First-principles data

## gas-phase proton-transfer reaction SiH$_{4}$ + HCl → SiH$_{3}$Cl + H$_{2}$
ωB97X-D3(BJ) results
distance between the Si and H atoms of the reacting bond in the first reactant: 1.48 angstrom
MBO(Si–H) for the reacting bond in the first reactant: 0.96
q$_{Hirshfeld}$(Si) in the first reactant: 0.29 e
d(H–Cl) of the reacting bond in the second reactant: 1.28 angstrom
MBO of the reacting H–Cl bond in reactant 2: 0.99

## transition state for the gas-phase ligand-exchange reaction AlH(CH$_{3}$)$_{2}$ + SiH$_{2}$Cl$_{2}$ → Al(CH$_{3}$)$_{2}$Cl + SiH$_{3}$Cl, on the singlet potential energy surface
ωB97X-D3(BJ) results
r_Si–H (forming bond): 1.63 angstrom
Mayer bond order of the incipient Si···H bond: 0.55

## gas-phase oxidative addition Rh(hfac)(CO) + SiH4 → RhH(SiH3)(hfac)(CO), hfac: hexafluoroacetylacetonate
ωB97X-D3(BJ) results
product Si-H distance for the bond that was broken: 1.98 angstrom
Mayer bond order of the broken Si-H bond in the product: 0.24
r(Rh–Si) for the bond formed in the product: 2.30 angstrom
Mayer bond order (MBO) of the newly formed Rh–Si bond in the product: 0.93
r(Rh–H) for the bond formed in the product: 1.56 angstrom
Mayer bond order (MBO) of the newly formed Rh–H bond in the product: 0.73

## gaseous SiHMe2Cl⁻, doublet, anion of: chlorodimethylsilane
ωB97X-D3(BJ) results
remark: the ion is at best metastable
center–ligand internuclear distance R(Si–H): 1.553 angstrom
center–ligand internuclear distance R(Si–C): 1.903 angstrom
distance between Si and Cl: 2.654 angstrom
C–Si–C angle: 107 deg
bond angle ∠(C–Si–Cl): 91 deg
bond angle ∠(C–Si–H): 101 deg

## the intermediate in the aqueous cleavage of the Si-H bond of SiH(SiH3)2-H (a cluster model of silicon) by HF2⁻, 1 further explicit water, etchant at 1 mol/L, associative path; at this point: adduct
B3LYP-D4/C-PCM results
Si–H distance to the leaving group: 1.490 angstrom
internuclear separation R(Si–F) of the new bond: 2.003 angstrom
angle of the new bond relative to the bond to the leaving group: 84 deg

## gas-phase oxidative addition of SiH$_{4}$ to W(CO)$_{5}$ to form WH(SiH$_{3}$)(CO)$_{5}$
ωB97X-D3(BJ) results
remark: the bond is only partly broken in the product
product Si-H distance for the bond that was broken: 1.66 angstrom
Mayer bond order of the broken Si-H bond in the product: 0.47
r(W–Si) for the bond formed in the product: 2.68 angstrom
Mayer bond order (MBO) of the newly formed W–Si bond in the product: 0.50
r(W–H) for the bond formed in the product: 1.81 angstrom
Mayer bond order (MBO) of the newly formed W–H bond in the product: 0.42

## the transition state of the gas-phase reaction RuO4 + SiH(OSiH3)3 → RuH(O)3(OSi(OSiH3)3), singlet path; second reactant: a molecular model of a hydride; surface modeled: silica
ωB97X-D3(BJ) results
length of the breaking Si–H bond: 1.62 angstrom
Mayer bond index of the breaking Si···H bond: 0.46
r_Ru–H (forming bond): 1.86 angstrom
Mayer bond order of the incipient Ru···H bond: 0.42
r_Si–O (forming bond): 1.88 angstrom
Mayer bond order of the incipient Si···O bond: 0.63

## first transition state in the aqueous oxidation of the Si-H bond of Si(GeH3)(SiH3)2-H (a cluster model of SiGe) by HO2⁻, 3 further explicit waters, etchant at 1 mol/L, multistep oxidation; at this point: Si-O forms
B3LYP-D4/C-PCM results
Si–H distance to the leaving group: 1.484 angstrom
modulus of the imaginary frequency ω$_{i}$: 88 1/cm
length of the partially formed Si-O bond: 2.309 angstrom
bond angle between the attacking and departing groups: 80 deg

## saddle point for the gas-phase SiH2Cl2 + AlCl3 → SiHCl3 + AlHCl2 ligand-exchange reaction, on the singlet potential energy surface
ωB97X-D3(BJ) results
length of the breaking Si–H bond: 1.95 angstrom
Mayer bond index of the breaking Si···H bond: 0.29
length of the breaking Al–Cl bond: 2.32 angstrom
Mayer bond index of the breaking Al···Cl bond: 0.56
r_Si–Cl (forming bond): 2.17 angstrom
Mayer bond order of the incipient Si···Cl bond: 0.84

## gas-phase protonolysis TS for SiH$_{2}$I$_{2}$ + HCOOH → SiHI$_{2}$OCHO + H$_{2}$, on the singlet potential energy surface
ωB97X-D3(BJ) results
length of the breaking Si–H bond: 1.65 angstrom
Mayer bond index of the breaking Si···H bond: 0.50
length of the breaking H–O bond: 1.20 angstrom
Mayer bond index of the breaking H···O bond: 0.46
r_Si–O (forming bond): 1.80 angstrom
Mayer bond order of the incipient Si···O bond: 0.84

## reactant complex of the gas-phase oxidative addition Ir(MeCp) + SiH2Cl2 → IrH(SiHCl2)(MeCp), spin triplet
ωB97X-D3(BJ) results
Si–H separation for the bond that undergoes scission in the reaction: 1.48 angstrom
Si–H Mayer BO (bond cleaved in the reaction): 0.90
d(Ir–Si) for the bond formed by the reaction: 2.54 angstrom
bond order (Mayer) of the Ir–Si bond formed on going from reactants to products: 0.58
d(Ir–H) for the bond formed by the reaction: 2.95 angstrom
bond order (Mayer) of the Ir–H bond formed on going from reactants to products: 0.03

## second transition state in the aqueous cleavage of the Si-H bond of Si-H at a corner of a ten-atom cage cut from silicon and capped with H, as on a (111) face (a cluster model of silicon) by F⁻, 3 further explicit waters, etchant at 1 mol/L, associative path; at this point: Si-H breaks
B3LYP-D4/C-PCM results
Si–H distance to the leaving group: 2.674 angstrom
modulus of the imaginary frequency ω$_{i}$: 156 1/cm

## gaseous SiH(OMe)2⁻, singlet, anion of: hydridodimethoxosilicon
ωB97X-D3(BJ) results
center–ligand internuclear distance R(Si–H): 1.559 angstrom
shortest Si–O bond length (central atom to ligand): 1.740 angstrom
largest Si–O separation between centre and ligand: 1.753 angstrom
smallest H–Si–O bond angle: 92 deg
largest angle subtended at Si by H and O: 97 deg
O–Si–O angle: 101 deg

## gaseous SiH3(hfac), hfac: hexafluoroacetylacetonato
PBE0-D3(BJ) results
d_Si-H (central atom-ligand bond): 1.476 angstrom
smallest Si-O interatomic distance, central atom to ligand: 1.696 angstrom
upper end of the range of central Si to ligand O distances: 2.670 angstrom
IAO net atomic charge on the central silicon atom: 0.90 e
q(Si) of the central atom from Bader analysis: 2.86 e

## reactant complex (RC) of the oxidative addition MoCl$_{4}$(g) + SiH$_{4}$(g) → MoH(SiH$_{3}$)Cl$_{4}$(g), spin triplet
ωB97X-D3(BJ) results
Si–H separation for the bond that undergoes scission in the reaction: 1.51 angstrom
Si–H Mayer BO (bond cleaved in the reaction): 0.69
d(Mo–Si) for the bond formed by the reaction: 3.17 angstrom
bond order (Mayer) of the Mo–Si bond formed on going from reactants to products: 0.19
d(Mo–H) for the bond formed by the reaction: 2.01 angstrom
bond order (Mayer) of the Mo–H bond formed on going from reactants to products: 0.23

## intermediate in the aqueous cleavage of the Si-H bond of Si(GeH3)2(SiH3)-H (a cluster model of SiGe) by HF, 3 further explicit waters, etchant at 1 mol/L, associative path; at this point: adduct
B3LYP-D4/C-PCM results
Si–H distance to the leaving group: 1.489 angstrom
internuclear separation R(Si–F) of the new bond: 1.879 angstrom
angle of the new bond relative to the bond to the leaving group: 87 deg